First-principles data

Ge4SSe3 (space group No. 6), neutral Se self-interstitial, 32-atom supercell; rVV10; calculated gap between filled and empty levels 0.805 eV
In2Ga2SeTe3 (space group P3m1); rev-vdW-DF2; calculated gap between filled and empty levels 0.166 eV
Cu8Zn4Sn4TeS11Se4 (space group No. 1); DFT (PBEsol); calculated gap between filled and empty levels 0.036 eV
Sc6AlN7 (space group I4/mmm), Zr substituting for Sc (site 1 of 3), 16.7% Zr; DFT (PBEsol); calculated gap between filled and empty levels 0.000 eV